First-principles data

Calculations on Zr2TiSnS8 (P2/m) with rSCAN yield a DOS near EF (about ±0.4 eV) of 0.082 states/eV per atom. With MS2, we obtain for SrBeTiPb₂ (P4/nmm) (+1.5% equibiaxial strain in (001)) (remark: doubtful) a DOS near EF (about ±0.2 eV) of 0.510 states/eV per atom and a highest spin moment of any atom of 1.282 μ_B. With PBEsol, we obtain for Si₂GeSn (Cm) (uniaxial strain ∥ [100]: -0.5%) a DOS near EF (about ±0.4 eV) of 0.119 states/eV per atom, an E(ε) − E(0) of 0.178 meV/atom and a uniaxial stress (+ tensile, − compressive) of -0.417 GPa. With MACE-MPA-0 (machine-learned potential), we obtain for PtCd₂ (Fm3̄m) (cell parameters taken from PtGa₂) a bulk elastic modulus of 252 GPa. With PBEsol, we obtain for Ga₄Al₄As₇Sb (Pm) (uniaxial strain ∥ [001]: -1%) a unit-cell parameter a of 7.032 Å, a unit-cell parameter b of 4.061 Å, a c-axis lattice parameter of 13.29 Å, a crystallographic density Dx of 4.588 g/cm3, an average distance from each atom to its closest neighbor of 2.455 Å and a shortest center-to-vertex distance in the As coordination polyhedron of 2.421 Å. Calculations on La₂ScInO₆ (P2₁/c) (-2.4% equibiaxial strain in (001)) with vdW-DF-C09 yield a CBM effective mass of 1.34 m₀. With PBE, we obtain for ReRh (P4/mmm) (uniaxial strain ∥ [110]: -1%) a DOS near EF (about ±0.2 eV) of 0.931 states/eV per atom, a Fermi-surface average of vF of 5.116 10⁵ m/s, an E(ε) − E(0) of 1.496 meV/atom and a uniaxial stress (+ tensile, − compressive) of -3.292 GPa. Calculations on AlVAs2Br2 (I-4m2) (+3% biaxial strain in the (001) plane, other dimensions held) with MACE-MPA-0 (machine-learned potential) yield an E(ε) − E(0) of 14.73 meV/atom and an average in-plane stress (tensile positive) of 3.140 GPa. With PBEsol, we obtain for LuYO3 (P3m1) a C13 of 105.1 GPa, a C33 of 191.0 GPa, a C44 of 89.30 GPa, a Poisson's ratio (Voigt–Reuss–Hill average) of 0.356, a vL (polycrystal) of 5.262 km s⁻¹ and a shear sound speed (polycrystalline) of 2.486 km s⁻¹. With LAK, we obtain for SrTaNb2O6 (Amm2) a DOS near EF (about ±0.2 eV) of 0.248 states/eV per atom. With PBE, we obtain for MgCu2 (I4/mmm) a DOS near EF (about ±0.2 eV) of 0.338 states/eV per atom and a Fermi-surface average of vF of 9.994 10⁵ m/s. Calculations on Hf₂Ag (I4/mmm) with r2SCAN (remark: without LO-TO splitting) yield a maximum zone-center phonon frequency (no LO-TO splitting) of 162 cm-1.